Calculated properties

[DFT-r2SCAN] B6P5As (space group Cm): directional harmonic mean hole mass ⟨1/mh*⟩⁻¹ = 0.271 m_0
[DFT-r2SCAN] BaCu2O2 (space group I41/amd), on the lattice of SrCu2O2: directional harmonic mean hole mass ⟨1/mh*⟩⁻¹ = 0.719 m_0
[DFT-r2SCAN] Sr2ScTaO6 (space group P4/mmm), on the lattice of Ba2ScTaO6 (remark: doubtful): directional harmonic mean hole mass ⟨1/mh*⟩⁻¹ = 1.502 m_0
[optB88-vdW] mercury(I) azide (space group P21/c), at 1 GPa: directional harmonic mean hole mass ⟨1/mh*⟩⁻¹ = 0.766 m_0
[DFT-r2SCAN] LuSF (space group R-3m): directional harmonic mean hole mass ⟨1/mh*⟩⁻¹ = 0.550 m_0
[SG4] Ag2ZnF4 (space group I4/mmm): directional harmonic mean hole mass ⟨1/mh*⟩⁻¹ = 2.115 m_0
[DFT-PBEsol] C4H6O2Te2 (space group P-1): directional harmonic mean hole mass ⟨1/mh*⟩⁻¹ = 1.470 m_0
[DFT-r2SCAN] Sr2CaNSb (space group Imma): directional harmonic mean hole mass ⟨1/mh*⟩⁻¹ = 0.226 m_0, highest Γ-point phonon frequency of the simulation cell = 406.4 cm⁻¹
[DFT-r2SCAN] ordered Ga0.5Al0.5As (space group P3m1): directional harmonic mean hole mass ⟨1/mh*⟩⁻¹ = 0.221 m_0
[SCAN] Li2InGaS4 (space group I-42m) (remark: doubtful): directional harmonic mean hole mass ⟨1/mh*⟩⁻¹ = 0.670 m_0
[DFT-PBEsol] ordered ScSb2O4Br0.5Cl0.5 (space group I4/mmm): directional harmonic mean hole mass ⟨1/mh*⟩⁻¹ = 0.643 m_0, shear modulus (VRH average) = 51.72 GPa, modulus of elasticity (Hill average) = 130.0 GPa, C11 = 284.1 GPa, C12 = 42.28 GPa
[DFT-PBEsol] K4CuAgSbBi (space group Cm), +1% uniaxial strain along [001]: directional harmonic mean hole mass ⟨1/mh*⟩⁻¹ = 1.285 m_0, energy relative to the unstrained structure = 0.144 meV/atom, uniaxial tensile stress (negative in compression) = 0.175 GPa